Simulation summary

SrB2Se4 in P21/c
functional: DFT-HSE06
calculated energy gap: 3.10 eV

C13H14Cl2N2O2RuS in P-1
functional: DFT-HSE06
calculated energy gap: 3.31 eV

Sr12As6N in R-3
functional: r2SCAN+rVV10
calculated energy gap: 0.00 eV

PbLuAuS3 (lead lutetium gold sulfide) in Cmcm
functional: DFT-HSE06
calculated energy gap: 1.81 eV